First-principles data

Compound	Space group	Case	Method	Remark	Result
Mg2ZnCdTe4	I-4	-	SCAN+rVV10	-	calculated electronic band gap 2.12 eV
Ca4Se2BrCl3	No. 8	-	DFT-r2SCAN	-	D_calc 2.933 g/cm^3; average nearest-neighbour interatomic distance 2.808 angstrom; unit-cell edge length a 20.23 angstrom; cell parameter along the b axis 4.178 angstrom; unit cell dimension c 7.236 angstrom; lattice angle β of the conventional cell 110.9 degrees
La2NiGa	No. 38	-	PBEsol+DMFT	-	calculated electronic band gap 0.00 eV
TaNb2W2Mo	No. 65	-	PET-OMAD-S (machine-learned potential)	-	incompressibility 217 GPa
InAlGa2P3As	No. 6	-	DFT-HSE06	-	average distance from Ga to its 4 nearest neighbors 2.416 angstrom; average distance from Al to its 4 nearest neighbors 2.402 angstrom
PbSi9	No. 44	-	DFT-PBEsol	without LO-TO splitting	top zone-centre optical mode 497 1/cm
YRu2AsSi	No. 107	-	DFT-PBEsol	-	elastic stiffness constant C33 260.6 GPa; elastic stiffness constant C44 79.82 GPa; directionally averaged bare plasma frequency 4.635 eV; ωp (basal plane) 3.917 eV; ωp ∥ c 5.811 eV; directionally averaged resistivity–mean free path product 14.70 10⁻¹⁶ Ω m²
Ag2SrO2	No. 15	-	DFT-r2SCAN	doubtful: the cell is unstable against strain in DFT	G_VRH 18.04 GPa; Hill-averaged Young's modulus 50.10 GPa; Poisson's ratio νH in the Hill approximation 0.389; speed of sound (longitudinal, polycrystalline) 3.849 km/s; polycrystalline transverse sound velocity 1.644 km/s; Debye temperature from elastic constants 216.5 K
Ra2SrBr6	No. 189	-	PET-MAD-S 1.6 (machine-learned potential)	-	mean atomic volume 34.2 Å^3/atom
MgLa2HfO6	No. 148	-	DFT-HSE06	doubtful	conduction-band effective mass 1.51 m_e
InAl3As3Bi	No. 156	-	DFT-PBEsol	without LO-TO splitting	top zone-centre optical mode 353 1/cm
LaFe2C2	No. 139	-	MS1	-	formation energy -0.05 eV/atom
LuSc3C2Cl4	Pm	-	r2SCAN+D3(BJ)	-	mean atomic volume 18.5 Å^3/atom
wurtzite cadmium(II) sulfide	No. 186	under uniaxial strain of -1% in the [11-20] direction	Stillinger-Weber (force field)	-	strain energy 0.824 meV/atom; tension-positive uniaxial stress -1.068 GPa
PdRh2	No. 71	-	DFT-PBEsol	-	mean atomic volume 13.8 Å^3/atom
Be2Zn3S3Se2	No. 160	-	r2SCAN+D3(BJ)	-	conduction-band effective mass 0.22 m_e
TiSi3O8	No. 47	-	PET-OMAD-S (machine-learned potential)	-	G_VRH 166.8 GPa; Hill-averaged Young's modulus 414.6 GPa; Poisson's ratio νH in the Hill approximation 0.242; speed of sound (longitudinal, polycrystalline) 10.77 km/s; polycrystalline transverse sound velocity 6.282 km/s; Debye temperature from elastic constants 1016 K
Mg4HgSeTe4	No. 44	-	DFT-r2SCAN	-	formation energy -0.92 eV/atom
IO2F (iodine dioxide fluoride)	No. 9	+1% biaxial strain parallel to (010)	rVV10	-	unit-cell edge length a 8.564 angstrom; cell parameter along the b axis 5.451 angstrom; unit cell dimension c 5.869 angstrom; D_calc 4.589 g/cm^3; average nearest-neighbour interatomic distance 1.885 angstrom; minimum first-shell distance around O 1.790 angstrom
InAl3As2Sb2	No. 8	-	DFT-PBEsol	-	incompressibility 58 GPa
TiAg	No. 51	-	DFT-r2SCAN	-	total magnetic moment per atom 0.66 Bohr magnetons per atom
Ti3Ta6Mo2W	No. 71	-	DFT-HSE06	-	calculated electronic band gap 0.00 eV
Ti2PtCuIn2	No. 187	-	BEEF-vdW	-	electronic DOS in a window of about ±0.2 eV centered on the Fermi energy 0.862 states/eV per atom
SrAgBi	No. 109	under an applied pressure of 2 GPa	DFT-PBEsol	-	electronic DOS in a window of about ±0.2 eV centered on the Fermi energy 0.355 states/eV per atom
ZrVCo	No. 74	-	MACE-MPA-0 (machine-learned potential)	-	G_VRH 49.03 GPa; Hill-averaged Young's modulus 133.0 GPa; frequency of the highest optical mode at Γ in the computed cell 212.2 1/cm; Poisson's ratio νH in the Hill approximation 0.356; speed of sound (longitudinal, polycrystalline) 5.464 km/s; polycrystalline transverse sound velocity 2.581 km/s
Ba3PbSn2O9	No. 164	-	DFT-PBEsol	-	formation energy -2.12 eV/atom
Si3Ge7	No. 160	+2% biaxial strain parallel to (0001)	Tersoff (force field)	-	lowest Γ-point phonon frequency excluding acoustic modes (imaginary reported as negative) 62.30 1/cm
NaGaH4 (sodium tetrahydridogallate)	No. 216	-	r2SCAN+D4	-	calculated smallest direct gap 5.171 eV
WC-type tantalum(III) nitride	-	-	PET-MAD-S 1.6 (machine-learned potential)	without LO-TO splitting	top zone-centre optical mode 499 1/cm
Cu2MnZrTe4	No. 42	-	BEEF-vdW	-	formation energy -0.29 eV/atom
CoSi (cobalt monosilicide)	No. 62	-2.4% biaxial strain parallel to (001)	DFT-HSE06	-	electronic DOS in a window of about ±0.2 eV centered on the Fermi energy 0.148 states/eV per atom; strain energy 16.54 meV/atom; average in-plane stress (σxx + σyy)/2 (tensile > 0) -10.12 GPa
Au2Cu2SnIn	No. 107	-	DFT-PBEsol	without LO-TO splitting	top zone-centre optical mode 181 1/cm